Q: What does PBEsol ΔSCF on r²SCAN geometries give for Ge on Zr's site next to a vacancy of O in monoclinic ZrO2 [P21/c] (charge +2, on the O site with 3 Zr at 2.05 to 2.16 Å, atom: Zr with 6 O at 2.03 to 2.24 Å, 2.2 Å from the defect) (remark: such values missed their lab check, which had only other elements)?
A: The Zr 3d XPS chemical shift relative to the defect-free host is 0.58 eV.

Task: estimate the r²SCAN ΔSCF on HSE06 geometries result for a Zr atom (bonded to 6 O at 2.04 to 2.36 Å; 2.1 Å from the defect's centre; 6.3 Å into the orthorhombic Hf0.5Zr0.5O2 from the interface) at an O vacancy (charge 0; 5.7 Å into the orthorhombic Hf0.5Zr0.5O2 from the interface) in a stack of orthorhombic Hf0.5Zr0.5O2(100)/amorphous SiO2 stack (remark: atoms' shifts narrowly missed their lab check; one small model of the interface; the alloy is an ordered stand-in).
Answer: change in the same atom's Zr 3d binding energy on introducing the defect -0.95 eV

Task: estimate the r²SCAN ΔSCF result for a vacancy–hydrogen defect pair (V(Hf)–H(i)) in monoclinic HfZrO4 [Pc, #7] (polar orthorhombic phase, Hf and Zr in alternate (001) planes, charge -3, atom: Zr with 7 O at 1.94 to 2.28 Å, 3.4 Å from the defect) (remark: such values missed their lab check, which had only other elements).
Answer: Zr 3d XPS chemical shift relative to the defect-free host -0.73 eV, Zr 3d BE shift due to initial-state effects, relative to the perfect lattice -0.72 eV and final-state contribution to the Zr 3d core-level shift relative to the perfect crystal -0.01 eV